Within r²SCAN, TaGa2 [Cmcm] is found to have a bulk modulus of 152 GPa.